Simulation summary

gas-phase dissociative ionization e⁻ + Pt(vtms)(CO)2 → Pt(vtms)(CO)⁺ + CO + 2 e⁻, vtms: vinyltrimethylsilane by B2GP-PLYP-D3(BJ)//ωB97X-D3(BJ) (remark: not checked against measurements) -> reaction threshold energy from thermochemistry at 0 K 9.57 eV